Simulation summary

* β-Si3N4 [P63/m], interstitial N, charge -2, spin 1/2, about C1 symmetry, nucleus: N with 3 Si at 1.76 to 1.83 Å, part of the defect and with the most spin: PBEsol on HSE06 geometries (remark: this charge is never the stable one) ¹⁴N Fermi contact hyperfine constant 13.4 MHz, nitrogen-14 anisotropic hyperfine parameter (A∥ − a)/2 25.9 MHz, ¹⁴N nuclear quadrupole coupling constant 2.51 MHz, Voronoi atomic spin population ρ 0.466 electrons